First-principles data

Within TASK on r2SCAN geometries, Mo-substituted rutile GeO2 (P42/mnm) ([Mo] = 1.5×10²¹ cm⁻³, 4.17% of Ge sites) (non-SOC calculation, ordered array of neutral impurities, host at its undoped r2SCAN lattice constants) (remark: not checked against measurements) is found to have a calculated mean energy of the lowest majority-channel Mo d in-gap level relative to the valence band top of 1.23 eV, a calculated bottom of the lowest majority-spin Mo d level in the gap (above the valence band edge) of 1.22 eV, a calculated top of the lowest majority-spin molybdenum d state in the gap, referenced to the valence band top of 1.23 eV, a fractional occupation of the lowest majority-channel Mo d level in the gap of 100 % and a share on Mo of the lowest majority-spin Mo d level in the gap of 80 %.